First-principles data

According to r²SCAN, Pt2SeS in P-4m2, tetragonal (at 600 kelvin) has a cutoff frequency for 50% of the phonon heat transport in 100 nm grains of 64 cm⁻¹ and a cutoff frequency for 90% of the phonon heat transport in 100 nm grains of 118 cm⁻¹.

At the r²SCAN level, LaCu3S3 in R-3 shows a vibrational free energy F_vib at T = 50 K of 30 meV per atom, a vibrational free energy F_vib at T = 100 K of 26 meV per atom, a vibrational free energy F_vib at T = 200 K of 5 meV per atom, a vibrational free energy F_vib at T = 298 K of -26 meV per atom, a vibrational free energy F_vib at T = 600 K of -165 meV per atom and a vibrational free energy F_vib at T = 1000 K of -408 meV per atom.

At the r²SCAN level, SbB2O4F in P3_2, trigonal shows a specific heat at constant volume at 298 K of 0.518 kJ/(kg K).

According to r²SCAN, CmCl3 in P6_3/m, hexagonal (remark: without LO-TO splitting) has a top zone-centre optical mode of 263 cm⁻¹.